Crystal, Symmetry, Case, experiment, Theory, Remark, Result
YWN3, Pm, "P atom occupying a N lattice site (site 2 of 3), site fraction 1/21", -, HSE06 hybrid DFT, -, calculated largest energy gap near the Fermi level 1.575 eV; calculated gap between the highest occupied and lowest unoccupied levels 1.575 eV
TiNi3Al4, I4/mmm, "(100) surface, 3.9 Å thin film", -, SevenNet-0 (machine-learned potential), -, surface energy 1.52 J/m²
BaTeSe2, C2/c, -, -, r2SCAN meta-GGA, -, reciprocal of the direction-averaged inverse hole effective mass 0.741 m_0; G_H 8.99 GPa; E_VRH 22.64 GPa; VRH Poisson's ratio 0.259; longitudinal sound velocity v_l (polycrystalline) 2.313 km s⁻¹
In2SnO5, Cmcm, -, -, HSE06 hybrid DFT, -, calculated minimum vertical band gap 3.084 eV
ScYAsSb, R3m, -, -, SCAN+rVV10, -, electronic density of states near the Fermi level (within about 0.4 eV) 0.154 states/eV per atom
Ag2CuSn, P4/mmm, "neutral Cu-on-Sn antisite defect, 32-site supercell", -, r2SCAN meta-GGA, -, electronic density of states near the Fermi level (within about 0.4 eV) 0.274 states/eV per atom
Ag3Al5, P4/mmm, "(110) surface, 4.0 Å thin film", -, GGA-PBEsol, -, calculated band gap E_g 0.00 eV
Ca2Rh3Al, R-3m, "neutral Rh-on-Al antisite defect, 24-atom cell, μ_i = μ_i(pure element)", -, r2SCAN+SOC, -, formation energy E_f 1.41 eV
FeSn4, P4/mcc, "(101) surface, 8.5 Å thin film", -, r2SCAN meta-GGA, -, electronic density of states near the Fermi level (within about 0.2 eV) 0.395 states/eV per atom; near-E_F spin polarization -12.25 %; highest spin magnetic moment among all atomic sites 2.308 μ_B
ScInTe3, Cc, "Bi atom occupying a Te lattice site (next to 1 In and 2 Sc), site fraction 1/18", -, HSE06 hybrid DFT, -, calculated largest energy gap near the Fermi level 0.457 eV; calculated gap between the highest occupied and lowest unoccupied levels 0.000 eV
CaTi2Ir3, P4/mmm, "neutral vacant Ca site, 54-atom cell, μ_i = μ_i(pure element)", -, rMS-RPBEl, doubtful: it includes the strain energy of another functional's geometry, formation energy E_f 1.77 eV
YInAl2N4, I-4, "neutral H interstitial, 40-atom cell, μ_i = μ_i(pure element)", -, r2SCAN+rVV10, -, formation energy E_f 1.49 eV
Ca2La2AlGaS8, Pm, -, -, HSE06 hybrid DFT, -, "volumetric mass density 3.579 g cm⁻³; average nearest-neighbor distance ⟨d_NN⟩ 2.403 Å; unit-cell edge length a 6.597 Å; unit cell dimension b 6.661 Å; cell length c 7.861 Å; ∠(a, c) of the conventional cell 107.2 deg"
Ga3Al2P3Sb2, R3m, "(11-20) surface, 4.0 Å thin film", -, r2SCAN meta-GGA, -, average nearest-neighbor distance ⟨d_NN⟩ 2.355 Å; geometric slab thickness excluding atomic radii 3.022 Å; shortest interatomic distance 2.280 Å
Co3Pd, I4/mmm, "Cu atom occupying a Co lattice site (site 2 of 2), dopant: Cu, 4.17%", -, r2SCAN meta-GGA, -, unit-cell edge length a 3.663 Å; cell length c 7.177 Å; average nearest-neighbor distance at the 12-coordinate dopant site 2.600 Å; change in average atomic volume 0.132 %
IrPdNi2Si2, P4mm, "neutral Pd-on-Ni antisite defect, 24-site supercell", -, MS1, -, electronic density of states near the Fermi level (within about 0.4 eV) 0.379 states/eV per atom
tetragonal strontium hafnate, I4/mcm, "Ta atom occupying a Hf lattice site, dopant: Ta, 25%", "undoped SrHfO3 (cubic perovskite, Pm-3m): band gap 6.1 eV", HSE06 hybrid DFT, "doubtful: the cells may be in different spin or electronic states, so their differences needn't come from the stated change", calculated largest energy gap near the Fermi level 4.823 eV
CdZn4Se2Te3, Cm, "(010) surface, 6.3 Å thin film", -, HSE06 hybrid DFT, -, IP 5.94 eV
Ga4Al2N5P, Cm, "C atom occupying a P lattice site, site fraction 1/6", -, optPBE-vdW, doubtful, total spin moment m_s of the cell 0.335 μ_B; highest spin magnetic moment among all atomic sites 0.075 μ_B
strontium arsenide, Immm, -, -, GGA-PBEsol, doubtful: the gap is so narrow that the bands may be crossed or inverted, calculated band gap E_g 0.02 eV
Nb2Fe, I4/mcm, "(100) surface, 6.0 Å thin film", -, GGA-PBEsol, -, electron work function 3.47 eV
Pd3B, Pnma, "Co atom occupying a Pd lattice site (14-fold site), site fraction 1/24", -, HSE12, -, electronic density of states near the Fermi level (within about 0.4 eV) 0.259 states/eV per atom; near-E_F spin polarization -1.55 %; total spin moment m_s of the cell 2.065 μ_B; highest spin magnetic moment among all atomic sites 2.095 μ_B
Pt6Ag2Zn, Fmmm, -, -, r2SCAN+SOC, doubtful: it includes the strain energy of another functional's geometry, enthalpy of formation -0.10 eV/atom
Mg6InAl, P4/mmm, "Mn atom occupying a Mg lattice site (next to 4 In and 8 Mg), site fraction 1/24", -, GGA-PBEsol, doubtful, total spin moment m_s of the cell 3.173 μ_B